DFT-r2SCAN run on manganese cobalt beryllium silicide (Mn2Co13Be3Si2) in I4/mmm finished: computed band gap = 0.0 eV
DFT-r2SCAN run on YZnPO in R-3m finished: computed band gap = 1.1 eV
DFT-r2SCAN run on potassium strontium arsenide (KSrAs) in P4/nmm finished: computed band gap = 1.3 eV
r2SCANh run on beryllium cobalt sulfide (Be2CoS3) in I-4m2 finished: computed band gap = 2.3 eV
r2SCAN+U run on wurtzite MnO in P6_3mc finished: computed band gap = 1.1 eV; vs experimental value: MnO (Fm-3m): band gap = 3.6 eV (298 K)
DFT-r2SCAN run on intermetallic Mn6NiZnSn in Cm finished: computed band gap = 0.0 eV
DFT-HSE06 run on cubic Li3Sb finished: computed band gap = 1.2 eV; vs experimental value: band gap = 1.25 eV (β)